DFT results

## Y6FeSb2 (#189), 121Sb Mössbauer effect
r2SCAN+rVV10 results
δIS (Sb, rel. to InSb): 1.78 mm/s
quadrupole coupling eQV_zz at the Sb site: 0.92 mm/s
electric field gradient Vzz at Sb: -2.10 ×10²¹ V/m²
asymmetry parameter of the electric field gradient at Sb: 0.00

## MgCrCl4 (#15)
r2SCAN+U+rVV10 results
occupation n_3d per Cr atom: 4.6
barycentre of the filled part of the Cr 3d band referenced to the valence band edge Ev: -2.00 eV
occupation n_3p per Cl atom: 5.6
barycentre of the filled part of the Cl 3p band referenced to the valence band edge Ev: -4.02 eV

## CaGaTeO6 (P-31c)
r2SCAN results
average QTAIM charge of Ca: 1.68 e
average QTAIM charge of Ga: 2.01 e
average QTAIM charge of Te: 3.44 e
average QTAIM charge of O: -1.19 e

## Ba2Pd6P3 (P-62m)
r2SCAN results
average QTAIM charge of Ba: 1.30 e
average QTAIM charge of Pd: -0.20 e
average QTAIM charge of P: -0.47 e